Computed values

TiRuPdGa intermetallic (space group I-4m2, tetragonal), on the lattice of ZrRuPdGa | TM | electronic density of states near the Fermi level (within about 0.2 eV) 0.351 states/eV per atom | average Fermi velocity 5.274 10⁵ m/s
strontium calcium arsenide SrCa<sub>3</sub>As<sub>2</sub> (space group Immm, orthorhombic) | PET-OMat-S (machine-learned potential) | volume per atom 29.2 Å³/atom
magnesium rhodium zinc silicide Mg<sub>2</sub>Rh<sub>4</sub>ZnSi (space group P4/mmm, tetragonal) | MACE-MPA-0 (machine-learned potential) | stiffness matrix element C44 81.89 GPa | Poisson's ratio ν<sub>H</sub> in the Hill approximation 0.289 | aggregate compressional wave velocity V<sub>P</sub> 5.619 km/s | v<sub>t</sub> (polycrystal) 3.062 km/s | Debye characteristic temperature from elastic data 422.1 K
scandium carbide Sc<sub>3</sub>C<sub>2</sub> (space group R-3m, rhombohedral) | GGA-PBEsol (remark: without LO-TO splitting) | highest Γ-point phonon frequency 601 1/cm
yttrium scandium selenide YScSe<sub>2</sub> (space group R3m, rhombohedral) | PET-MAD-S 1.6 (machine-learned potential) | volume per atom 22.2 Å³/atom
zinc-blende BeSe (space group F-43m, cubic) | G0W0+BSE | real part of the complex refractive index at 589 nm with excitonic effects 2.499
Be<sub>5</sub>Ti intermetallic (space group P6/mmm, hexagonal) | MS2 | electronic density of states near the Fermi level (within about 0.2 eV) 0.303 states/eV per atom
Fe2AlSi (space group P4/mmm), -3.6% biaxial strain in the (100) plane | PBEsol+DMFT | maximum long-time d-shell magnetic moment in the paramagnetic phase 0.200 μB | maximum equal-time d-shell moment 1.576 μB | mass enhancement factor 1.376